Task: estimate the r2SCAN meta-GGA result for GaMn3V2 (Cmmm).
Answer: magnetization M 0.70 μB/atom